First-principles data

Task: estimate the HSE06 result for Sr2HgSn (space group Fm-3m).
Answer: calculated Eg (direct) 0.61 eV, crystal density 6.19 g cm⁻³ and decomposition energy (negative if stable) -45 meV/atom

Q: What does HSE06 give for ilmenite-type TiSnO3?
A: The calculated Eg (direct) is 2.65 eV.

Task: estimate the r2SCAN+rVV10 result for BiCrSe3 (space group Pnma).
Answer: calculated Eg (direct) 1.03 eV

Task: estimate the r2SCAN+U result for MgNiO(SO4) (space group C2/c).
Answer: calculated Eg (direct) 3.31 eV

Q: What does r2SCAN+D4 give for As2O3 (space group P212121)?
A: The calculated Eg (direct) is 4.13 eV.
In experiments on As2O3 (monoclinic, P21/c), the band gap is 4.0 eV.

Task: estimate the HSE06 result for calcium metagermanate (CaGeO3) (space group R-3c).
Answer: calculated Eg (direct) 3.83 eV

Q: What does HSE06 give for Tl5SmTe4 (space group P-1) (remark: 4f levels left out)?
A: The calculated Eg (direct) is 1.03 eV.

Task: estimate the HSE06 result for sodium hexachlorotantalate (NaTaCl6) (space group P4_2/m).
Answer: calculated Eg (direct) 3.97 eV

Task: estimate the r2SCAN result for K3Sb3O8 (space group P-3m1).
Answer: calculated Eg (direct) 2.05 eV

Task: estimate the r2SCAN result for Cs2CoCrS4 (space group C2).
Answer: calculated Eg (direct) 0.40 eV

Q: What does HSE06 give for copper indium phosphorus selenide (CuInP2Se6) (space group P-31c)?
A: The calculated Eg (direct) is 1.33 eV.

Task: estimate the PBE result for LaMgIO6 (space group P312).
Answer: calculated Eg (direct) 2.81 eV